Simulation summary

Calculations on Sn_P (site 8 of 8) in γ-MnP₄ (1 in 32) with r2SCAN+rVV10 yield a substitutional energy of 2.44 eV.
Calculations on the (100) facet of TaNb₈ (I4/mmm, tetragonal) (19.6 Å film) with r2SCAN yield an E_vac − EF of 3.55 eV.
With LDA, we obtain for Ru_Ti in γ-TiAl (25% Ru) a density of states N(E) averaged over approximately EF ± 0.4 eV of 0.792 states/eV per atom.
With PBEsol, we obtain for Na (Im3̄m, cubic) (remark: doubtful) a density of states N(E) averaged over approximately EF ± 0.4 eV of 0.528 states/eV per atom.
Calculations on the (10-10) surface of NaTl2CrCl6 (P-3m1) (11.9 Å film) with HSE06 yield an electron affinity (EA) of 3.50 eV.
Calculations on neutral V_Ca in Ca₃Mg₄ (P6₃/m, hexagonal) (28-atom cell, Mg-rich) with PBEsol yield an energy of formation of 0.80 eV.
Calculations on the (100) surface of TiRh5 (Cmmm) (3.8 Å film) with LDA yield an E_vac − EF of 4.73 eV.
With PBEsol, we obtain for Zn3GeTe2F6 (C2) a ΔHf of -1.70 eV per atom.
Calculations on Ni₃Sb (I4/mmm, tetragonal) with PET-OMat-S (machine-learned potential) yield a B0 of 166 GPa.
Calculations on MgRu6As4 (P-6m2) with HSE06 yield a density of states N(E) averaged over approximately EF ± 0.4 eV of 0.366 states/eV per atom.
Calculations on Al3BN2P2 (P3m1) with r2SCAN-L yield a density of states N(E) averaged over approximately EF ± 0.4 eV of 0.041 states/eV per atom.
With MEAM (force field), we obtain for the (010) facet of Ti₂Ni (Cmcm, orthorhombic) (8.6 Å film) a surface energy per unit area of 2.46 J/m2.